Calculated properties

Formula  Space group  System  Functional  Remark  Result  expt.
YScTe  P4/nmm, No. 129  -  HSE06  -  average DOS within approximately ±0.4 eV of the Fermi level 0.678 states/eV per atom  -
Ir4CuPd5  P2/m  -  r2SCAN  -  average DOS within approximately ±0.4 eV of the Fermi level 1.042 states/eV per atom; maximum zone-centre vibrational frequency of the computational cell 244.2 cm-1; formation energy referenced to the R-3m phases of Ir2Pd3 and Ir2Cu3 -18.42 meV/atom  -
L10 MnPd  P4/mmm, No. 123  +2% uniaxial strain along [001]  LDA  -  average DOS within approximately ±0.4 eV of the Fermi level 0.539 states/eV per atom; largest atomic spin magnetic moment 3.590 Bohr magnetons  unstrained MnPd (CuAuI type, P4/mmm): ordered moment = 4.4 μB (for Mn, 298 K, neutron diffraction)
Ni2PdSn  P4/mmm  -  SCAN  doubtful: the average over energy may be far from the value at the Fermi level itself, and can even change the other way  average DOS within approximately ±0.4 eV of the Fermi level 0.709 states/eV per atom  -
MnAu  P4/mmm  -  r2SCAN+rVV10  -  average DOS within approximately ±0.4 eV of the Fermi level 0.429 states/eV per atom; largest atomic spin magnetic moment 4.187 Bohr magnetons  ordered moment = 3.5 μB (distorted CsCl type, for Mn)
CaLuRh2  Cmmm, No. 65  -  r2SCAN+D3(BJ)-ATM  -  average DOS within approximately ±0.4 eV of the Fermi level 0.342 states/eV per atom  -
InCu2Ga3O6  C2/m  -  r2SCAN  -  average DOS within approximately ±0.4 eV of the Fermi level 0.085 states/eV per atom; maximum zone-centre vibrational frequency of the computational cell 655.2 cm-1  -
ZrSe  Cmcm, No. 63  -  r2SCAN  -  average DOS within approximately ±0.4 eV of the Fermi level 0.379 states/eV per atom; structural energy difference relative to the P-6m2 form 103.2 meV/atom  -
BaSr2ZrAl2O9  P-3m1, No. 164  -  LDA  -  average DOS within approximately ±0.4 eV of the Fermi level 0.632 states/eV per atom  -
BaCd2CuO4  Amm2, No. 38  -  HSE06  -  average DOS within approximately ±0.4 eV of the Fermi level 0.220 states/eV per atom; maximum zone-centre vibrational frequency of the computational cell 621.7 cm-1  -
Mg2RhIn3  R-3m, No. 166  -  rev-vdW-DF2  -  average DOS within approximately ±0.4 eV of the Fermi level 0.402 states/eV per atom  -
Sc2LiGa  I4/mmm, No. 139  -  HSE06  -  average DOS within approximately ±0.4 eV of the Fermi level 0.582 states/eV per atom  -
Hf2ZrTi3N6  C2/m, No. 12  -  rev-vdW-DF2  -  average DOS within approximately ±0.4 eV of the Fermi level 0.394 states/eV per atom  -
Fe2Sb  P4/nmm, No. 129  -  r2SCAN  -  average DOS within approximately ±0.4 eV of the Fermi level 0.482 states/eV per atom; spin polarization near the Fermi level -27.70 %; maximum zone-centre vibrational frequency of the computational cell 283.9 cm-1; largest atomic spin magnetic moment 2.897 Bohr magnetons  -
MnCo3Ga2  P2/m, No. 10  -  LDA  -  average DOS within approximately ±0.4 eV of the Fermi level 0.739 states/eV per atom; spin polarization near the Fermi level 32.27 %; largest atomic spin magnetic moment 2.845 Bohr magnetons  -
BaCaAu2P2  C2/m  -  r2SCAN+SOC  -  average DOS within approximately ±0.4 eV of the Fermi level 0.141 states/eV per atom  -
MoMnIrSi  Imm2, No. 44  -  vdW-DF-C09  -  average DOS within approximately ±0.4 eV of the Fermi level 0.392 states/eV per atom; spin polarization near the Fermi level 29.04 %; largest atomic spin magnetic moment 2.466 Bohr magnetons  -
Zr6Al2GaC3  C2/m  -2% biaxial strain in the (001) plane  r2SCAN  -  average DOS within approximately ±0.4 eV of the Fermi level 0.370 states/eV per atom; strain energy 13.17 meV/atom; mean biaxial stress (tension positive) -6.244 GPa  -
BaAl2Ge2  Fmmm, No. 69  -  PBEsol  -  average DOS within approximately ±0.4 eV of the Fermi level 0.236 states/eV per atom  -
PbGe3  C2/m  -  LDA  -  average DOS within approximately ±0.4 eV of the Fermi level 0.167 states/eV per atom; Hill-averaged shear modulus G_H 34.65 GPa; E_Hill 86.32 GPa; maximum zone-centre vibrational frequency of the computational cell 272.8 cm-1; Poisson's ratio (Voigt–Reuss–Hill average) 0.245; isotropic aggregate V_P 3.846 km s⁻¹  -
SmNi2P2  Fmmm, No. 69  -  WC  -  average DOS within approximately ±0.4 eV of the Fermi level 1.606 states/eV per atom; largest atomic spin magnetic moment 5.418 Bohr magnetons  -
Nb3Fe3Ni3InGa2  Imm2, No. 44  -  PBEsol  -  average DOS within approximately ±0.4 eV of the Fermi level 0.717 states/eV per atom; spin polarization near the Fermi level -2.17 %; Hill-averaged shear modulus G_H 61.23 GPa; E_Hill 166.2 GPa; maximum zone-centre vibrational frequency of the computational cell 245.7 cm-1; largest atomic spin magnetic moment 1.208 Bohr magnetons  -
AlB2-type ZrB2  -  -  HSE12s  -  average DOS within approximately ±0.4 eV of the Fermi level 0.092 states/eV per atom  -
Sn2PbGeSe8  P2/m, No. 10  +3% shear strain between [100] and [010]  rev-vdW-DF2  -  average DOS within approximately ±0.4 eV of the Fermi level 0.550 states/eV per atom  -
CaZn  Pm-3m, No. 221  -  PBEsol+SOC  -  average DOS within approximately ±0.4 eV of the Fermi level 0.665 states/eV per atom  -
PtTeSe  P2/m, No. 10  -  LDA  -  average DOS within approximately ±0.4 eV of the Fermi level 0.353 states/eV per atom  -
Ba2SrCu3O6  C2/m, No. 12  -  TM  -  average DOS within approximately ±0.4 eV of the Fermi level 0.218 states/eV per atom  -
Cu4SiGeTe6  Cm  -  r2SCAN  -  average DOS within approximately ±0.4 eV of the Fermi level 0.196 states/eV per atom  -
SrY3Si4  Cm, No. 8  -  r2SCAN  -  average DOS within approximately ±0.4 eV of the Fermi level 0.522 states/eV per atom; formation energy referenced to the Cmcm phases of YSi and SrSi 73.29 meV/atom  -
SiGe4C  Cm, No. 8  -  revTPSS  -  average DOS within approximately ±0.4 eV of the Fermi level 0.071 states/eV per atom  -
TiMoN  P4/nmm  -  AM05  -  average DOS within approximately ±0.4 eV of the Fermi level 0.557 states/eV per atom  -
TiSe  Pnma, No. 62  -  r2SCAN+D3(BJ)-ATM+SOC  -  average DOS within approximately ±0.4 eV of the Fermi level 0.559 states/eV per atom  -